First-principles data

solid Zr2(thd)2(OiPr)6, molecular crystal, space group P-1, 1 formula unit per primitive cell, an ordered model of a disordered crystal; r2SCAN+rVV10//rev-vdW-DF2 (remark: the same calculation in rev-vdW-DF2 missed its lab check on differences between like compounds; melting and decomposition are ignored; a very soft mode may overstate the entropy and pressure); log10 of the vapor pressure in Pa (175 °C) -0.9; log10 of the vapor pressure in Pa (225 °C) 1.5; log10 of the vapor pressure in Pa (275 °C) 3.4